Simulation summary

crystal	system	method	remark	s-orbital spin population in the atom's PAW sphere [electrons]	atomic p spin population (PAW sphere) [electrons]	d contribution to the atomic spin moment inside the PAW sphere [electrons]
amorphous InGaZnO4 (cooled at 3 K/ps)	Ga atom (neighbours O at 1.82, 1.85 and 1.87 Å; nearest metal Zn at 3.04 Å; 1.8 Å from the defect) with the most spin in its sphere at an O vacancy (charge +1; the missing O was bonded to 1 In and 2 Ga; nearest metals Ga at 1.8 Å, Ga at 2.0 Å, In at 2.5 Å, In at 3.2 Å and Ga at 3.7 Å)	r2SCAN meta-GGA	a learned potential made the glass; this form is never the stable one in HSE06	0.053	0.077	0.010
amorphous oxide with a metal composition of In:Ga:Zn = 5:1:6	Zn atom (neighbours O at 1.95, 1.97, 1.97 and 2.06 Å; H at 1.91 Å; nearest metal Zn at 2.89 Å; 1.91 Å from the defect) at interstitial H (charge 0; as H on metal; nearest metals Zn at 1.8 Å, Zn at 1.9 Å, In at 2.1 Å, Zn at 2.1 Å and In at 3.2 Å)	HSE06 on r2SCAN geometries	a learned potential made the glass; the structure isn't a minimum in HSE06; this form is never the stable one in HSE06	-0.006	-0.005	0.026
non-crystalline In-Ga oxide of metal composition In:Ga = 1:1	In atom (neighbours O at 2.08, 2.08, 2.10, 2.10 and 2.19 Å; nearest metal Ga at 2.93 Å; 4.74 Å from the defect) at an O vacancy (charge +1; the missing O was bonded to 1 In and 2 Ga; nearest metals Ga at 1.7 Å, In at 1.9 Å, Ga at 2.6 Å, Ga at 3.3 Å and In at 3.4 Å)	r2SCAN meta-GGA	a learned potential made the glass; this form is never the stable one in HSE06	0.002	0.002	0.001